Calculations on the reaction Mo(CO)6 → Mo(CO)5* + CO at a full inhibitor layer of methanethiol (bound by MeSH + OH* → CH3S* + H2O; 4.5 per nm²), less one molecule per cell, on a-Al2O3 (7.2 OH/nm²) (1.11 nm² surface unit cell) with HSE06-D3(BJ)//r2SCAN+rVV10 (remark: not checked against measurements; from a constrained structure, not a true saddle; one patch of a glass that a learned potential made; the slab has a lower form) yield a transition-state level, with the zero of energy at the separated reactants of 1.62 eV and an activation energy from the adsorbed state of 2.46 eV.

Calculations on the reaction RuO4 → RuO3* + O* at a full inhibitor layer of benzenethiol (bound by PhSH → C6H5* + S* + ½ H2; 1.9 per nm²) on clean (0001) facet of Ru (1.57 nm² surface unit cell) with r2SCAN+rVV10 (remark: not checked against measurements) yield a transition-state level, with the zero of energy at the separated reactants of -3.05 eV and an increase in TS energy caused by the inhibitor, relative to the uninhibited surface, each at its best site of 2.21 eV.